{"compound": "Mg3MoO6", "space_group": "R-3", "system": "W substituting for Mo (site 1 of 2), 1/4 substitution", "method": "HSE06", "calculated widest gap near the Fermi level [eV]": 3.929, "calculated gap between filled and empty levels [eV]": 3.929}
{"compound": "Mg2Au9", "space_group": "C2/m", "system": "(001) surface, 12.4 Å film", "method": "HSE06", "work function [eV]": 4.7}
{"compound": "Ta3WMo2 (100) surface", "space_group": "Cmmm", "system": "slab thickness = 6.9 Å", "method": "HSE06", "remark": "doubtful", "density of states within about 0.2 eV of the Fermi level [states/eV per atom]": 0.858}
{"compound": "FeZn", "space_group": "P4/mmm", "method": "PET-OMat-S (machine-learned potential)", "formation energy [eV per atom]": 0.0}
{"compound": "ordered Hg0.75Zn0.25Te", "space_group": "R3m", "system": "Ag substituting for Hg (site 3 of 3), 1/12 substitution", "method": "HSE06", "calculated widest gap near the Fermi level [eV]": 0.286, "calculated gap between filled and empty levels [eV]": 0.000}
{"compound": "Ba2GaSn6", "space_group": "Fm-3m", "method": "PET-OMAD-S (machine-learned potential)", "remark": "without LO-TO splitting", "highest zone-center phonon frequency [cm⁻¹]": 150}
{"compound": "In8GaBi2", "space_group": "Immm", "system": "(010) surface, 8.0 Å film", "method": "PBEsol", "surface energy [J/m²]": 0.4}
{"compound": "kermesite (Sb2OS2)", "space_group": "P-1", "system": "sheet, 1 layer", "method": "r2SCAN+D3(BJ)", "mean distance to the nearest neighbour [Å]": 2.276, "height between the outermost atoms [Å]": 3.332, "lattice constant a [Å]": 8.160, "lattice constant b [Å]": 11.03}
{"compound": "Sc3Se", "space_group": "Pnma", "system": "neutral Se vacancy defect, in the selenium-rich limit, using a cell of 32 atoms", "method": "PBEsol", "formation energy [eV]": 4.3}
{"compound": "ZnGeSn2O6", "space_group": "R3", "system": "In substituting for Ge, 1/4 substitution", "method": "HSE06", "calculated widest gap near the Fermi level [eV]": 1.510, "calculated gap between filled and empty levels [eV]": 0.000}
{"compound": "Ta3W5", "space_group": "P4/mmm", "method": "HSE06", "remark": "doubtful: it includes the strain energy of another functional's geometry", "formation energy [eV per atom]": -0.1}
{"compound": "CdMg4ZnO6", "space_group": "Cm", "method": "r2SCAN", "lattice constant a [Å]": 11.98, "lattice constant b [Å]": 3.305, "lattice constant c [Å]": 7.803}
{"compound": "ordered In0.6Ga0.4As0.8Sb0.2", "space_group": "Cm", "method": "PBEsol", "volume [Å³ per atom]": 27}
{"compound": "BaRuRhP2", "space_group": "I-4m2", "method": "r2SCAN", "formation energy [eV per atom]": -1.1}
{"compound": "Na3Ba3AsSb2 (10-10) surface", "space_group": "P-62m", "system": "slab thickness = 14.4 Å", "method": "BEEF-vdW", "calculated smallest direct gap [eV]": 0.449}
{"compound": "CaSi2O5", "space_group": "P-1", "system": "vanadium substituting for Si (site 5 of 5), 1/8 substitution", "method": "PBEsol+DMFT", "largest lasting moment of a d shell in the paramagnet [μB]": 1.050, "largest instantaneous moment of a d shell [μB]": 1.601}
{"compound": "Ba2SrNb2O8", "space_group": "R-3m", "method": "r2SCAN", "remark": "doubtful: the cell and its end members may not have kept one structure", "energy of mixing from Ba3Nb2O8 and Sr3Nb2O8 in the R-3m structure [meV/atom]": 16.71}
{"compound": "LaZnAl (100) surface", "space_group": "Imm2", "system": "slab thickness = 6.9 Å", "method": "HSEsol+SOC", "calculated band gap [eV]": 0.0}
{"compound": "B20 RuSi", "system": "Co substituting for Si, 1/16 substitution", "method": "r2SCAN+rVV10", "substitution energy [eV]": 2.4}
{"compound": "SrRu2Ga5", "space_group": "C2/m", "method": "LDA (VWN)", "density of states within about 0.4 eV of the Fermi level [states/eV per atom]": 0.539}
{"compound": "Ge2As2Te5", "space_group": "P-3m1", "system": "Cr substituting for Ge, 1 in 8", "method": "r2SCAN+rVV10", "net spin moment of the cell [μB]": 4, "largest spin moment on one atom [μB]": 3.705}
{"compound": "HfTi2VSi8", "space_group": "P1", "system": "neutral Si vacancy (next to 2 Hf, 2 Si and 4 Ti), 36-atom cell", "method": "r2SCAN+SOC", "density of states within about 0.4 eV of the Fermi level [states/eV per atom]": 0.322}
{"compound": "CaPt3Al2", "space_group": "P6/mmm", "system": "Sc substituting for Ca, doped with 25% scandium", "method": "r2SCAN", "lattice constant a [Å]": 5.547, "lattice constant c [Å]": 3.965, "mean distance from the doped site to its 18 nearest neighbours [Å]": 3.415, "change in volume per atom [%]": -0.038}
{"compound": "BiSbTe", "space_group": "Pnma", "system": "Sn substituting for Sb, 1/8 substitution", "method": "HSE06", "calculated gap between filled and empty levels [eV]": 0.000}